Simulation summary

V9Ti4 in R-3m, no. 166, neutral vanadium vacancy defect (Va_V) (14-fold site), 52-atom cell, Ti-rich
functional: r²SCAN
defect formation enthalpy ΔHf: 2.1 eV

Ba2Pd4ZnAs3 in P-4m2, neutral Zn-on-As antisite (4-fold site), 30-atom cell, from the pure elements
functional: SevenNet-0 (machine-learned potential)
defect formation enthalpy ΔHf: 0.4 eV

MoZr2Mg in P4/mmm, no. 123, neutral H at an interstitial site (H_i), 32-atom cell, from the pure elements
functional: vdW-DF2
remark: doubtful: it includes the strain energy of another functional's geometry
defect formation enthalpy ΔHf: -0.5 eV

ScGe2TaO8 in I-4, no. 82, neutral Ge vacancy defect (Vac_Ge) (site 2 of 2), 24-atom cell, from the pure elements
functional: GGA-PBEsol
defect formation enthalpy ΔHf: 11.0 eV